Computed values

Q: What does HISS + transition-state theory with a kT/h prefactor give for a Si dangling bond (backed by three Si, a centre of the Pb family) near the interface of SiO2 on Si(110) (0.9 Å into the Si from interface 1, total charge 0, reaction: Si• + H2 → Si-H + H) (remark: one path at one site in one model; the released atom ends up bonded, not free; the same calculation in HSE06 missed its lab check)?
A: The log10 of the forward rate constant (s⁻¹) from the ZPE-corrected barrier at 125 °C is 2.5, the log10 of the forward rate constant (s⁻¹) from the ZPE-corrected barrier at 400 °C is 7.0, the log10 of the ZPE-corrected reverse rate constant in s⁻¹ at 125 °C is 4.6 and the log10 of the ZPE-corrected reverse rate constant in s⁻¹ at 400 °C is 8.2.

Q: What does HISS + transition-state theory with a kT/h prefactor give for a Si dangling bond (backed by three Si, a model of the Pb1 centre) near the interface of Si(001)/Si4O5N2 system (1.0 Å into the Si from interface 2, total charge +1, reaction: Si-H + H on an anion → bare Si + H2) (remark: one path at one site in one model; the H2 is bound to the site; the same calculation in HSE06 missed its lab check)?
A: The log10 of the forward rate constant (s⁻¹) from the ZPE-corrected barrier at 125 °C is 6.4 and the log10 of the forward rate constant (s⁻¹) from the ZPE-corrected barrier at 400 °C is 9.3.

Q: What does HSE06 + transition-state theory with a kT/h prefactor give for a regular Si-O bond near the interface of orthorhombic Hf0.5Zr0.5O2(100) on amorphous SiO2 (0.6 Å into the amorphous SiO2 from interface 1, total charge 0, reaction: among the atoms of Si-O + H2O, a step that breaks Hf-O, Hf-O and O-H and forms Hf-O and O-H) (remark: one path at one site in one model; a more direct path may be much lower; not checked against measurements)?
A: The log10 of the forward rate constant (s⁻¹) from the ZPE-corrected barrier at 125 °C is -9.5, the log10 of the forward rate constant (s⁻¹) from the ZPE-corrected barrier at 400 °C is -0.1, the log10 of the ZPE-corrected reverse rate constant in s⁻¹ at 125 °C is 8.8 and the log10 of the ZPE-corrected reverse rate constant in s⁻¹ at 400 °C is 10.7.

Q: What does HSE06 + transition-state theory with a kT/h prefactor give for an unsaturated bond on a Si atom bonded to three other Si atoms, close to the interface of HfO2 on Si(001) (0.7 Å into the Si from interface 2, the lower (001) face of Si against HfO2, total charge 0, reaction: Si• + NH3 → Si-NH2 + H) (remark: one path at one site in one model; the released atom ends up bonded, not free; more than one step, with one saddle converged; not checked against measurements)?
A: The log10 of the forward rate constant (s⁻¹) from the ZPE-corrected barrier at 125 °C is 2.2, the log10 of the forward rate constant (s⁻¹) from the ZPE-corrected barrier at 400 °C is 6.8, the log10 of the ZPE-corrected reverse rate constant in s⁻¹ at 125 °C is -1.2 and the log10 of the ZPE-corrected reverse rate constant in s⁻¹ at 400 °C is 4.8.